DFT-r2SCAN run on tetragonal TaVSi in P4/nmm finished: formation energy from the elements = -0.63 eV per atom
DFT-r2SCAN run on rhombohedral Co2In3MnS8 in R-3m finished: magnetic moment per atom = 0.71 μ_B/atom
DFT-HSE06 run on trigonal Gd2CN2O2 in P-3m1, biaxial ε_∥ = -1.6%, (0001) plane finished: magnetic moment per atom = 2.00 μ_B/atom
DFT-r2SCAN run on NbPt in R-3m finished: volumetric mass density = 14.60 g/cm^3, average nearest-neighbour interatomic distance = 2.840 Å, unit-cell edge length a = 2.840 Å, lattice parameter c = 14.07 Å, min. NN distance for Pt = 2.840 Å
DFT-HSE06 run on Cd2LaInSi in I4mm finished: calculated VBM–CBM gap = 0.00 eV
PET-OMat-S (machine-learned potential) run on orthorhombic BeSiSb2 in Amm2 finished: formation energy from the elements = 0.14 eV per atom
DFT-PBEsol run on tetragonal CeFeSi in P4/nmm finished: unit-cell edge length a = 3.992 Å, lattice parameter c = 6.568 Å, volumetric mass density = 7.107 g/cm^3, average nearest-neighbour interatomic distance = 2.500 Å, shortest Fe nearest-neighbour distance = 2.317 Å, distance from Fe to its farthest first-shell neighbor = 2.317 Å [measured: a = 4.062, c = 6.752 Å (tetragonal, X-ray diffraction)]
DFT-PBEsol run on rhombohedral In2Ga2SeTe3 in R3m finished: volume per atom = 25.7 Å³ per atom
LDA+SOC run on Zr4Au4AlGa3 in P-43m, +3% uniaxial strain along [001] finished: calculated VBM–CBM gap = 0.32 eV
MACE-MPA-0 (machine-learned potential) run on monoclinic In2Ga2BAs5 in Cm, uniaxial strain ∥ [100]: -2% finished: volume per atom = 23.6 Å³ per atom
LAK run on tetragonal Mn2NiAl3 in P4/mmm finished: density of states N(E) averaged over approximately E_F ± 0.2 eV = 0.441 states/eV per atom, spin polarisation in the vicinity of the Fermi level = -8.30 %, maximum spin magnetic moment on a single atom = 2.809 Bohr magnetons
DFT-r2SCAN run on orthorhombic CoTaNbSb3 in I2_12_12_1 finished: volumetric mass density = 9.755 g/cm^3, average nearest-neighbour interatomic distance = 2.791 Å, unit-cell edge length a = 5.353 Å, lattice parameter b = 5.355 Å, lattice parameter c = 16.58 Å, average Co-site bond length (8 nearest neighbors) = 2.761 Å
PET-OMAD-S (machine-learned potential) run on tetragonal V8W in I4/mmm finished: bulk elastic modulus = 176 GPa
DFT-HSE06 run on orthorhombic Zr3Rh2PdAlIn2 in Amm2, biaxial ε_∥ = +2%, (001) plane finished: density of states N(E) averaged over approximately E_F ± 0.2 eV = 0.412 states/eV per atom, strain energy per atom = 9.012 meV atom⁻¹, mean in-plane stress σ_∥ (positive = tensile) = 3.856 GPa
PET-OMAD-S (machine-learned potential) run on Hg4S2SeTe in P-4m2 (remark: without LO-TO splitting) finished: highest optical phonon frequency at Γ = 230 cm^-1
rev-vdW-DF2 run on monoclinic Mo2WVSe5Te3 in Pm, 4.5 GPa finished: volume per atom = 20.5 Å³ per atom